* B3 Li5 Na4 O9 (C2/c, #15): r²SCAN modulus of elasticity in shear 29.7 GPa, elastic modulus (E) 78.0 GPa, lateral contraction ratio ν 0.31, calculated density 2.41 g/cm3, bulk modulus −V(∂P/∂V) 68.3 GPa, universal elastic anisotropy index 1.3; vs lab value: density 2.397 g/cm³ (single crystal, X-ray density, X-ray diffraction)
* Ba3Zn2In3 (Cmcm): r²SCAN modulus of elasticity in shear 15.9 GPa, elastic modulus (E) 40.6 GPa, lateral contraction ratio ν 0.27, calculated density 5.65 g/cm3, bulk modulus −V(∂P/∂V) 29.8 GPa, universal elastic anisotropy index 0.72
* Cu2 In1 Mn1 S4 (I$\bar{4}$2m, #121): r²SCAN modulus of elasticity in shear 20.6 GPa, elastic modulus (E) 56.4 GPa, lateral contraction ratio ν 0.37, calculated density 4.39 g/cm3, bulk modulus −V(∂P/∂V) 71.9 GPa, universal elastic anisotropy index 1.3
* B4 Ca2 Ni1 Rh4 (Fmmm, #69): r²SCAN modulus of elasticity in shear 95.1 GPa, elastic modulus (E) 239 GPa, lateral contraction ratio ν 0.26, calculated density 6.88 g/cm3, bulk modulus −V(∂P/∂V) 158 GPa, universal elastic anisotropy index 0.38
* Pr21Fe8C12Bi7 (Fm-3m): r²SCAN modulus of elasticity in shear 44.9 GPa, elastic modulus (E) 110 GPa, lateral contraction ratio ν 0.23, calculated density 7.53 g/cm3, bulk modulus −V(∂P/∂V) 67.2 GPa, universal elastic anisotropy index 0.03
* SrBiCuTe3 (P21/m): r²SCAN+rVV10 modulus of elasticity in shear 19.6 GPa, elastic modulus (E) 50.1 GPa, lateral contraction ratio ν 0.28, calculated density 6.53 g/cm3, bulk modulus −V(∂P/∂V) 37.1 GPa, universal elastic anisotropy index 0.91
* Er3Co2Ge4 (C2/m): r²SCAN modulus of elasticity in shear 62.2 GPa, elastic modulus (E) 155 GPa, lateral contraction ratio ν 0.25, calculated density 9.23 g/cm3, bulk modulus −V(∂P/∂V) 103 GPa, universal elastic anisotropy index 0.54
* orthorhombic Ti$_3$Sn: r²SCAN modulus of elasticity in shear 52.5 GPa, elastic modulus (E) 137 GPa, lateral contraction ratio ν 0.30, calculated density 6.05 g/cm3, bulk modulus −V(∂P/∂V) 117 GPa, universal elastic anisotropy index 0.32; vs lab value: Ti3Sn (P63/mmc): density 6 g/cm³
* Cu1 O1 Te1 Y1 (P4/nmm, #129): r²SCAN modulus of elasticity in shear 31.2 GPa, elastic modulus (E) 83.0 GPa, lateral contraction ratio ν 0.33, calculated density 6.60 g/cm3, bulk modulus −V(∂P/∂V) 80.3 GPa, universal elastic anisotropy index 1.5
* N2 Pt1 Sr2 (I4/mmm, #139): r²SCAN modulus of elasticity in shear 43.2 GPa, elastic modulus (E) 109 GPa, lateral contraction ratio ν 0.27, calculated density 6.94 g/cm3, bulk modulus −V(∂P/∂V) 76.3 GPa, universal elastic anisotropy index 0.56
* SrAlGe (P-6m2): r²SCAN modulus of elasticity in shear 39.0 GPa, elastic modulus (E) 93.6 GPa, lateral contraction ratio ν 0.20, calculated density 4.07 g/cm3, bulk modulus −V(∂P/∂V) 48.9 GPa, universal elastic anisotropy index 0.25
* Ir2 Rh1 Sc4 (R$\bar{3}$m, #166): r²SCAN modulus of elasticity in shear 48.7 GPa, elastic modulus (E) 130 GPa, lateral contraction ratio ν 0.34, calculated density 8.52 g/cm3, bulk modulus −V(∂P/∂V) 132 GPa, universal elastic anisotropy index 0.63
* Hf2TiIn (P4/mmm): r²SCAN modulus of elasticity in shear 50.9 GPa, elastic modulus (E) 131 GPa, lateral contraction ratio ν 0.28, calculated density 10.5 g/cm3, bulk modulus −V(∂P/∂V) 98.7 GPa, universal elastic anisotropy index 1.8
* I1 K2 O6 Rb3 (C2/m, #12): r²SCAN modulus of elasticity in shear 18.8 GPa, elastic modulus (E) 48.7 GPa, lateral contraction ratio ν 0.30, calculated density 4.20 g/cm3, bulk modulus −V(∂P/∂V) 40.1 GPa, universal elastic anisotropy index 2.6
* SrNiCr2O8 (R-3): r²SCAN+U modulus of elasticity in shear 36.3 GPa, elastic modulus (E) 91.2 GPa, lateral contraction ratio ν 0.26, calculated density 4.26 g/cm3, bulk modulus −V(∂P/∂V) 61.1 GPa, universal elastic anisotropy index 0.63
* Al2 Ir1 N1 Ti3 (Fd$\bar{3}$m, #227): r²SCAN modulus of elasticity in shear 119 GPa, elastic modulus (E) 298 GPa, lateral contraction ratio ν 0.25, calculated density 7.10 g/cm3, bulk modulus −V(∂P/∂V) 196 GPa, universal elastic anisotropy index 0.04